Simulation summary

[HISS] tetragonal SrCa2ZnN (P4/mmm), neutral V_{Zn}, 30-atom cell: density of states within about 0.4 eV of the Fermi energy = 0.519 states/eV per atom
[DFT-PBEsol] (110)-oriented tetragonal Ir4Rh surface (I4/m), 12.8 Å film: vacuum work function = 5.14 eV
[rVV10] trigonal Mg2SeI2 (P-3m1): atomic volume = 28.9 Å³ per atom
[PBEsol+DMFT] cubic dimanganese arsenide (Mn2As) (F-43m): maximum long-time d-shell magnetic moment in the paramagnetic phase = 1.375 μ_B, largest instantaneous d-shell magnetic moment = 2.443 μ_B, quasiparticle mass enhancement factor m*/m_b = 2.753
[SevenNet-0 (machine-learned potential)] tetragonal BaFeRhAs2 (I-4m2): bulk elastic modulus = 56 GPa
[optPBE-vdW] zinc-blende ZnO, Ag_{Zn}, 1 in 16: calculated maximum bandgap in the neighbourhood of the Fermi energy = 0.443 eV, calculated energy gap between occupied and unoccupied states = 0.000 eV; vs measured: undoped ZnO (zinc blende, F-43m): band gap 3.27 eV
[WC] (110)-oriented cubic VCrRuGa surface (F-43m), 8.4 Å film (remark: doubtful): total magnetic moment per atom = 0.55 μB/atom
[DFT-PBEsol] tetragonal NpSi3 (P4/mmm), Sr_{Np}, 1 in 8: density of states within about 0.4 eV of the Fermi energy = 1.089 states/eV per atom, spin polarization near E_F = 9.21 %, maximum site-projected spin moment = 2.512 μ_B
[DFT-r2SCAN] cubic K2LaRuO6 (Fm-3m): density of states within about 0.4 eV of the Fermi energy = 0.489 states/eV per atom
[DFT-HSE06] tetragonal AgCuInGaSe4 (I-4), Tl_{In}, 1 in 4: calculated maximum bandgap in the neighbourhood of the Fermi energy = 0.755 eV, calculated energy gap between occupied and unoccupied states = 0.755 eV
[DFT-HSE06] orthorhombic iridium tetrafluoride (IrF4) (Fdd2), (010) surface, 11.9 Å film: mean nearest-neighbour distance = 1.871 angstrom, geometric slab thickness excluding atomic radii = 13.59 angstrom, smallest interatomic separation = 1.819 angstrom
[DFT-r2SCAN] tetragonal GaAl6As7 (I-4m2), neutral Al_{As} (site 1 of 4), 28-atom cell (remark: doubtful: the moment doesn't fit the electron count, so bands are partly filled on this k-mesh): net μ_spin per cell = 1 μ_B, maximum site-projected spin moment = 0.166 μ_B
[DFT-PBEsol] orthorhombic LaScC (Pmmn): density of states within about 0.2 eV of the Fermi energy = 1.082 states/eV per atom, shear modulus (VRH average) = 21.15 GPa, VRH Young's modulus = 54.64 GPa, Poisson's ratio (Hill) = 0.292, polycrystalline longitudinal elastic wave velocity v_l = 3.836 km/s, polycrystalline transverse sound velocity = 2.081 km/s
[r²SCAN+SOC] Mg2YAg (Cmcm): density of states within about 0.4 eV of the Fermi energy = 0.589 states/eV per atom
[DFT-r2SCAN] orthorhombic ZrGa2 (Cmmm), Hf_{Zr}, 25% Hf (remark: doubtful: the k-mesh, or the interpolation on it, may be too coarse): density of states within about 0.4 eV of the Fermi energy = 0.320 states/eV per atom
[DFT-HSE06] Au2CuSn4 (C2/m), (110) surface, 11.6 Å film: calculated E_g = 0.00 eV